Computed values

* alpha-quartz SiO₂ (P3₂21, No. 154), B at an interstitial site, charge +3, C2 symmetry, local vibrational mode: the 3rd highest of 4, in a phonon gap: r2SCAN angle between the c axis and the displacement of the defect B atom 90 degrees
* wurtzite GaN (P63mc), Li on Ga's site, charge 0, Cs but nearly C3v symmetry, local vibrational mode: the 4th highest of 5, in a phonon gap: r2SCAN angle between the c axis and the displacement of the defect Li atom 71 degrees
* 4H-SiC (P63mc), interstitial N next to interstitial O, 4H polytype, charge -1, Cs symmetry, local vibrational mode: the 3rd highest of 5: r2SCAN (remark: may lie within the host's longitudinal optical band) angle between the c axis and the displacement of the defect O atom 37 degrees